NaAuF4 (P4/mbm) by r2SCAN -> theoretical bandgap 2.51 eV
Bi2TeCl (R-3m) by HSE06 -> theoretical bandgap 0.07 eV
K-Ca-Mg-Bi compound KCaMg₃Bi₃ (P6̄) by HSE06 -> theoretical bandgap 0.27 eV
VO(PO4) (P4/n) by DD-r2SCANH -> theoretical bandgap 3.98 eV